compound, symmetry, theory, density [g/cm³], energy above the convex hull of competing phases [meV atom⁻¹], atomization energy per atom [eV/atom]
KNa3GeNb2TeO12, C2/m, r2SCAN meta-GGA, 4.24, 98, 4.98